Simulation summary

At the DFT (r2SCAN) level, CrPt2Si3 (Pmc21) shows a net spin moment of 0.00 μ_B/atom.
At the r²SCAN + SOC level, LaP5O14 (No. 1) shows a spin splitting ΔEVB of 0.00 meV and a spin-orbit-induced spin splitting in the conduction band of 6 meV.